{"compound": "Pb3S2Te", "space_group": "C2/c", "system": "(010) surface, 13.0 Å film", "method": "DFT-LDA", "calculated E_g (direct) [eV]": 0.873}
{"compound": "MnFe2Ga", "space_group": "Immm", "system": "(100) surface, 8.8 Å film", "method": "HSE06 hybrid DFT", "calculated energy gap [eV]": 0.0}
{"compound": "MnIrSi2", "space_group": "C2/m", "method": "HSE06 hybrid DFT", "electronic density of states near the Fermi level (within about 0.4 eV) [states/eV per atom]": 0.109, "polycrystalline shear modulus in the Voigt-Reuss-Hill approximation [GPa]": 85.96, "Young's modulus (Voigt–Reuss–Hill average) [GPa]": 233.6, "isotropic Poisson ratio (VRH)": 0.359, "aggregate compressional wave velocity V_P [km/s]": 6.029, "transverse elastic wave velocity in the polycrystal [km/s]": 2.828}
{"compound": "Co2Ni2PdPt5Cu6", "space_group": "P1", "method": "PET-OMat-S (machine-learned potential)", "formation energy [eV atom⁻¹]": 0.0}
{"compound": "SrGeV2O8", "space_group": "C2/m", "method": "r2SCAN meta-GGA", "mean atomic volume [Å³/atom]": 14}
{"compound": "HfZr3N4", "space_group": "P4/mmm", "method": "r2SCAN meta-GGA", "mean atomic volume [Å³/atom]": 12}
{"compound": "SnB2O3F2", "space_group": "P31m", "system": "aluminum on the tin site (Al_Sn), 1 in every 8 substituted", "method": "rVV10", "total spin magnetic moment of the cell [μB]": 1, "largest atomic spin magnetic moment [μB]": 0.201}
{"compound": "Ga2GeTe", "space_group": "I-42d", "method": "DFT (PBEsol)", "remark": "doubtful: the gap is so narrow that the bands may be inverted", "electron band mass [m_e]": 0.02}
{"compound": "Pd12Ag3Ge", "space_group": "P4/mmm", "system": "neutral Pd vacancy (site 1 of 5), 32-atom cell, from the pure elements", "method": "r2SCAN meta-GGA", "E_f [eV]": 1.2}
{"compound": "Co2Pd2Ni3", "space_group": "Imm2", "system": "(100)-oriented surface, 5.1 Å thick film", "method": "SevenNet-0 (machine-learned potential)", "γ_surf [J m⁻²]": 2.0}
{"compound": "LaHfNbN3", "space_group": "P21/m", "system": "neutral niobium vacancy (V_Nb), 24-site supercell", "method": "r2SCAN+SOC", "electronic density of states near the Fermi level (within about 0.4 eV) [states/eV per atom]": 0.244}
{"compound": "tetragonal PbTiO3", "space_group": "P4mm", "system": "As substituting for O (1-fold site), 1 in 18", "method": "OFR2", "remark": "doubtful: it includes the strain energy of another functional's geometry", "substitution energy E_sub [eV]": 6.0}
{"compound": "ZrTiGe", "space_group": "P-62m", "method": "SevenNet-l3i5 (machine-learned potential)", "mean atomic volume [Å³/atom]": 19}
{"compound": "Ag12CuAu", "space_group": "Cmmm", "method": "PET-OMat-S (machine-learned potential)", "polycrystalline shear modulus in the Voigt-Reuss-Hill approximation [GPa]": 22.32, "Young's modulus (Voigt–Reuss–Hill average) [GPa]": 61.95, "maximum zone-centre vibrational frequency of the computational cell [1/cm]": 158.0, "mixing energy relative to Ag6Cu and Ag6Au in the I4/mmm structure [meV per atom]": -1.622, "isotropic Poisson ratio (VRH)": 0.388, "aggregate compressional wave velocity V_P [km/s]": 3.390}
{"compound": "LiAuH2", "space_group": "R-3m", "method": "DFT (PBEsol)", "remark": "without LO-TO splitting", "top zone-centre optical mode [1/cm]": 2000}
{"compound": "VPd3Cu2", "space_group": "P4/mmm", "method": "PET-MAD-S 1.6 (machine-learned potential)", "formation energy [eV atom⁻¹]": -0.2}